{"formula": "La4PtO8", "sg": "Cmmm", "case": "on the lattice of La4NiO8", "xc": "GW (G0W0 from r2SCAN)", "computed smallest direct gap [eV]": 3.216}
{"formula": "monoclinic F₂H₁₈N₂PdSi₆", "sg": "C2/m", "xc": "optB88-vdW", "computed smallest direct gap [eV]": 2.134}
{"formula": "rhombohedral AlBiCd₂O₆", "sg": "R3", "case": "lattice parameters set to Cd₂GaBiO₆ values", "xc": "GW (G0W0 from r2SCAN)", "computed smallest direct gap [eV]": 1.583}
{"formula": "cubic indium(III) nitride", "xc": "HSEsol", "computed smallest direct gap [eV]": 0.549, "expt.": "band gap = 0.61 eV (zincblende, direct)"}
{"formula": "tetragonal BrCdCl₂Rb", "sg": "P4/mmm", "case": "lattice parameters set to CsCdCl₂Br values", "xc": "GW (G0W0 from HSE06)", "computed smallest direct gap [eV]": 4.493}
{"formula": "Cd2ZnSSe2", "sg": "Cmc21", "case": "+2.4% uniaxial strain along [100], other dimensions held", "xc": "r2SCAN50", "computed smallest direct gap [eV]": 4.432}
{"formula": "tetragonal Ag₂CaSe₄Sn", "sg": "I-42m", "case": "lattice parameters set to CaAg₂SnS₄ values", "xc": "DD-RSH-CAM", "computed smallest direct gap [eV]": 2.101}
{"formula": "tetragonal tungsten(VI) oxide", "sg": "P4/ncc", "case": "[100] axis strained uniaxially by +2.4%", "xc": "B3LYP", "computed smallest direct gap [eV]": 2.027, "expt.": "unstrained WO3 (P21/c): smallest direct gap = 3.5 eV (direct optical gap, photoelectrochemical)"}
{"formula": "rhombohedral AlInS₃", "sg": "R3c", "xc": "GW (G0W0 from PBE)", "computed smallest direct gap [eV]": 2.700}
{"formula": "tetragonal AgBaNaS₄Ti", "sg": "I-4", "xc": "DSH", "computed smallest direct gap [eV]": 2.488}
{"formula": "tetragonal CaIn₂Te₄", "sg": "I422", "case": "under biaxial strain of -3% in the (001) plane", "xc": "revTPSS", "computed smallest direct gap [eV]": 1.074}
{"formula": "orthorhombic Li₂SiTe₃", "sg": "Imm2", "xc": "DFT-LDA", "remark": "doubtful: the gap is so narrow that the bands may be crossed or inverted", "computed smallest direct gap [eV]": 0.161}
{"formula": "tetragonal BaTiO3", "sg": "P4mm", "xc": "GW (G0W0 from PBE)", "computed smallest direct gap [eV]": 3.665, "expt.": "smallest direct gap = 3.05 eV (298 K, optical absorption)"}
{"formula": "monoclinic CH₇N₇O₄", "sg": "Pc", "xc": "r2SCAN+D4", "computed smallest direct gap [eV]": 2.718}
{"formula": "trigonal BeGeNa₂P₂", "sg": "P3m1", "xc": "AK13", "computed smallest direct gap [eV]": 2.793}
{"formula": "tetragonal As₄Cd₂GeSn", "sg": "I-42m", "case": "applied [110]–[001] shear of +4.5%", "xc": "MVS", "computed smallest direct gap [eV]": 0.306}
{"formula": "trigonal Pd₃S₈Sb₂", "sg": "P-3m1", "case": "lattice parameters set to Pd₃V₂S₈ values", "xc": "HSE06+D3(BJ)", "computed smallest direct gap [eV]": 0.969}
{"formula": "tetragonal CSe₂ (carbon diselenide)", "sg": "P4₂/mnm", "xc": "DFT-LDA", "computed smallest direct gap [eV]": 2.358}
{"formula": "orthorhombic AtHfN", "sg": "Pmmn", "xc": "HSE06+D3(BJ)", "computed smallest direct gap [eV]": 1.891, "direction-averaged hole mass mh (harmonic mean) [m_0]": 0.270}
{"formula": "monoclinic C₃H₉ISn", "sg": "P2₁/m", "case": "external pressure of 4.5 GPa", "xc": "HSE06+D3(BJ)", "remark": "doubtful: the cell isn't fully relaxed", "computed smallest direct gap [eV]": 4.457}
{"formula": "monoclinic BaCd₂Rb₂S₄", "sg": "C2/m", "case": "lattice parameters set to Cs₂BaCd₂S₄ values", "xc": "v2-sregTM", "computed smallest direct gap [eV]": 1.825}
{"formula": "tetragonal Cu₂LuO₂ScSe₂", "sg": "P4mm", "case": "[110] axis strained uniaxially by -1.5%", "xc": "DFT (PBEsol)", "computed smallest direct gap [eV]": 1.250}
{"formula": "chalcopyrite silver gallium telluride", "xc": "CAM-B3LYP", "computed smallest direct gap [eV]": 3.448, "expt.": "band gap = 1.32 eV (chalcopyrite, 300 K)"}
{"formula": "trigonal HfPtSe₆Sn", "sg": "P3m1", "case": "lattice parameters set to TiSnPtSe₆ values", "xc": "HSE03", "computed smallest direct gap [eV]": 1.494}
{"formula": "wurtzite-stannite copper zinc tin sulfide", "xc": "r2SCAN meta-GGA", "computed smallest direct gap [eV]": 0.422}
{"formula": "RhAsS", "sg": "Pmn21", "case": "on the lattice of CoAsS", "xc": "DFT (PBEsol)", "computed smallest direct gap [eV]": 0.862}
{"formula": "tetragonal Ag₂MgS₄Sn", "sg": "I-42m", "xc": "M11", "computed smallest direct gap [eV]": 6.251}
{"formula": "orthorhombic Ag₂BaHfSe₄", "sg": "I222", "xc": "DFT-LDA", "computed smallest direct gap [eV]": 0.854}
{"formula": "trigonal Al₅As₅InSb", "sg": "P3m1", "case": "external pressure of 1 GPa", "xc": "HSE06 hybrid DFT", "computed smallest direct gap [eV]": 1.374, "median energy of optical transitions [eV]": 5.082}
{"formula": "Cs2Cd2PBi", "sg": "P4mm", "case": "on the lattice of Cs2Cd2AsBi", "xc": "HSE12", "remark": "doubtful", "computed smallest direct gap [eV]": 0.610}
{"formula": "monoclinic Br₂ISn", "sg": "C2/m", "xc": "HSE06+D3", "computed smallest direct gap [eV]": 3.055}
{"formula": "monoclinic Cd₂HgMg₃Te₆", "sg": "Cm", "case": "[100] axis strained uniaxially by -1.5%", "xc": "M06-SX", "computed smallest direct gap [eV]": 1.947}